Computed values

formula, space group, system, functional, "p-type Seebeck coefficient S (CRTA, p = 10²⁰ cm⁻³, T = 900 K) [μV K⁻¹]", hole m*_cond at p = 10²⁰ cm⁻³ and 900 K [m₀], "complexity factor (p-type, 10²⁰ carriers/cm³, 900 K)", p-type power factor maximised over carrier concentration at 900 K for a 10 fs scattering time [μW/(cm K²)], "(S²σ)_max for hole doping along the highest-PF axis (CRTA, τ = 10 fs, T = 900 K) [μW/(cm K²)]", "thermoelectric power factor (PF) anisotropy ratio, best/worst axis, with hole doping optimised for the best axis (T = 900 K)"
ZnAlAsS, R3m, "temperature: 900, bands: hse06, doping: 20", "Boltzmann transport at a constant relaxation time (r2SCAN's bands fitted to HSE06's, with spin-orbit coupling)", 253, 0.73, 1.8, 39.3, 57.2, 15.6